r2SCAN gives the Zr-Nb-Bi compound Zr3NbBi (C2/m, #12) a volume per atom of 22.9 Å3/atom.
r2SCAN predicts that the (1 0 0) face of strontium indium arsenide Sr2InAs2 (Cmc21, #36) (film 6.5 angstroms in thickness) (remark: doubtful: it includes the strain energy of another functional's geometry) has a surface energy of 0.61 J/m^2.
r2SCAN gives the Cu-Li-Zn compound Cu8LiZn5 (C2/m, #12) a ρ of 8.181 g/cm3, a mean nearest-neighbour distance of 2.558 Å, a lattice parameter along the a axis of 4.424 Å, a lattice parameter b of 18.29 Å, a cell parameter along the c axis of 4.420 Å and a lattice angle β of the conventional cell of 107.0 °.
HLE16 predicts that substitutional phosphorus on the selenium site (P_Se) in Cd8SeTe7 (P3m1, #156) (on 1 of 4 sublattice sites) has a calculated widest DOS gap near the Fermi level EF of 1.522 eV and a calculated E_gap (HOMO-LUMO) of 0.000 eV.